* 4H-SiC, S substituting for C neighboring a N interstitial, 4H polytype, charge 0, spin 1/2, on the hexagonal site of C, about C1 symmetry, nucleus: C with 4 Si at 1.84 to 1.88 Å, 1.84 Å from the atom with the most spin: HSE06 hybrid DFT (remark: this charge is never the stable one) ¹³C Fermi contact term a 41.0 MHz, dipolar ¹³C hyperfine coupling constant T (A∥ = a_iso + 2T) 2.16 MHz, local spin population from Voronoi analysis 0.038 electrons, l = 0 projected spin population in the atom's PAW sphere 0.006 electrons, site-projected net spin of p character (PAW sphere) 0.007 electrons
* amorphous oxide of In and Zn in the atomic ratio 1:5, 13 O atoms (those within 4 Å of the defect) at an O vacancy (charge 0; the missing O was bonded to 4 Zn; nearest metals Zn at 1.7 Å, Zn at 1.8 Å, Zn at 1.9 Å, Zn at 2.1 Å and Zn at 3.2 Å): r2SCAN meta-GGA (remark: not checked against measurements; a learned potential made the glass; it may ionize in a larger cell) average initial-state O 1s core-level binding energy shift relative to the same atoms in the defect-free structure 0.07 eV
* H-covered Ge(001)-2×1, reaction SiHCl3(g) + H* → SiHCl2* + HCl(g) (exchange with a surface group; the two bonds swap partners) at a surface Ge atom, 2.56 nm² cell: r²SCAN+rVV10 R(Si-Ge) in the transition-state geometry, new bond 2.78 Å, R(Cl-H) in the transition-state geometry, new bond 1.87 Å, TS bond length of the Si–Cl bond that is cleaved 2.85 Å, TS bond length of the Ge–H bond that is cleaved 1.85 Å, lower bound on the imaginary frequency of the transition state 570 cm^-1
* O-covered Ir(100) at a coverage of 0.9 O atoms/nm², starting from the clean surface, surface unit cell of 1.18 nm²: r²SCAN+rVV10 (remark: this method missed its lab check on level shifts) φ 5.80 eV, work function shift with respect to the unmodified surface 0.07 eV